Simulation summary

| Formula | Space group | System | Theory | Remark | Result |
|---|---|---|---|---|---|
| α-cristobalite SiO2(101) at a coverage of 4.9 NH2 nm⁻² | - | band of the N-H stretch of NH bonded to Hf and Si (one mode per cell) at the reacting site after the step N-H* + Hf(NEtMe)4 → N-Hf(NEtMe)3* + HNEtMe, 1.6 nm² per periodic cell | PBEsol | such values missed their lab check in r2SCAN+rVV10; one of several forms of this termination; the product may have lower forms | ω_harm 3385 cm⁻¹ |
| otherwise H-terminated Si(110) | - | band of the Si-H stretch of SiH bonded to three Si (one mode per cell) at the reacting site after the step SiH2CH3* → SiH* + CH4(g) (at two bonded surface atoms (Si-SiH2CH3 and Si-H)), 1.3 nm² per periodic cell | PBEsol | the product may have lower forms | ω_harm 2091 cm⁻¹ |
| beta-Si3N4 | P6_3/m | V_N-C_N complex, charge +2, C1 but nearly Cs symmetry, local vibrational mode: the only one, mainly a stretch of Si-C | RPBE at r2SCAN's lattice | the structure may be metastable in r2SCAN | harmonic vibrational wavenumber 1191 cm⁻¹ |
| monoclinic HfO2 | - | O_i-O_i complex, charge +2, C1 symmetry, local vibrational mode: the only one, mainly a stretch of O-O | HSE06 at r2SCAN's lattice | its lab check passed, but had no case like this | harmonic wavenumber for a supercell of 96 lattice sites with single-k-point sampling 980 cm⁻¹ |
| 4H-SiC | - | Mg_Si-Mg_Si complex, 4H polytype, charge -1, C1 but nearly Cs symmetry, local vibrational mode: the 3rd highest of 3, mostly of atoms other than the defect's Mg, in a phonon gap | PBEsol at r2SCAN's lattice | its lab check passed, but had no case like this; the ground state's spin is unsure | harmonic vibrational wavenumber 666 cm⁻¹ |
| orthorhombic Si2N2O | Cmc2_1 | H_i-O_N complex, charge 0, C1 symmetry, local vibrational mode: the 2nd highest of 2, a bend or wag of H across its bond to Si, in a phonon gap | PBEsol at r2SCAN's lattice | its lab check passed, but had no case like this | harmonic vibrational wavenumber 795 cm⁻¹ |
| hydroxylated α-Al2O3(0001) (15.3 bridging OH/nm²) | - | gain peak (mostly the antisymmetric Si-H stretch of SiH3 bonded to O) in the infrared difference spectrum (after less before, reacting groups only, field normal to the surface, 20 cm-1 line width) of the step O-H* + SiH3(NSi2H6) → O-SiH3* + disilazane, 1.4 nm² per periodic cell | r2SCAN+rVV10 | such values missed their lab check in r2SCAN+rVV10; the product may have lower forms | ω_harm 2165 cm⁻¹ |